Simulation summary

Q: What does rVV10 give for the (111) surface of RhNi3 (space group Pm-3m) (6.2 Å film)?
A: The surface energy per unit area is 2.06 J/m^2.